First-principles data

[r²SCAN] YNiIn (P6̄2m): volume = 20.0 Å³/atom
[rMGGAC] KHI2 (P63/mmc): hole mass (harmonic mean over directions) = 1.140 m_e
[rev-vdW-DF2] LaPtGe2Sn (I4mm): volume = 23.0 Å³/atom
[GGA-PBEsol] orthorhombic perovskite SrZrO₃ (Pnma), +2% biaxial strain in the (001) plane, other dimensions held: energy relative to the unstrained cell = 11.87 meV/atom, mean in-plane stress, positive in tension = 6.679 GPa
[HSE] LiIn₂BiI₆ (R3): calculated band gap = 2.26 eV
[GGA-PBEsol] ScPd₂Ga (P6₃/mmc): formation energy = -0.86 eV/atom
[GGA-PBEsol] CoZnSb (F-43m) (remark: without LO-TO splitting): highest zone-center phonon = 227 cm-1
[PET-MAD-S 1.6 (machine-learned potential)] ZrGe₂ (P2₁/m): highest zone-centre vibration of the computed cell = 248.3 cm⁻¹
[LDA] MgHgO₂ (R3̄m): hole mass (harmonic mean over directions) = 1.264 m_e, elastic constant C11 = 154.8 GPa, elastic constant C12 = 59.28 GPa, elastic constant C13 = 73.57 GPa, elastic constant C33 = 451.6 GPa
[GGA-PBEsol] orthorhombic perovskite YScO₃: calculated smallest direct gap = 4.514 eV
[LDA] MnTe₂ (P3̄m1), on the lattice of VTe2: density of states within about 0.2 eV of the Fermi level = 0.661 states/eV per atom, mean Fermi velocity = 3.578 10⁵ m/s, spin polarisation near the Fermi level = -36.90 %, largest spin moment on one atom = 2.170 μB [expt.: unstrained MnTe2 (cubic, Pa-3): ordered moment 5 μB (for Mn, 4.2 K)]
[GGA-PBEsol] Sc₂PdAu (Fm3̄m): formation energy = -0.85 eV/atom
[r²SCAN] InAl₅ (Pmmm): lowest optical phonon at the zone centre (negative if imaginary) = 59.45 cm⁻¹
[r²SCAN+D3(BJ)] ZnCdAl₂Ga₂O₈ (C2/m): formation energy = -2.25 eV/atom
[GGA-PBEsol] Rb2Na3LiH6 (C2): transverse speed of sound in a polycrystal = 2.492 km/s, elastic Debye temperature = 320.6 K
[GGA-PBEsol] Li₃InAl₂Se₆ (I4̄): volume = 23.8 Å³/atom